Sr2Pt2SbAs3 (space group Amm2) was studied in PBEsol, where its energy of formation equals -0.8 eV/atom.

Within N12, a neutral Zr vacancy (13-fold site) in Zr3Co2Au (space group P4/mmm) (24-atom cell, from the pure elements) (remark: doubtful: it includes the strain energy of another functional's geometry) is found to have a defect formation energy of 2.2 eV.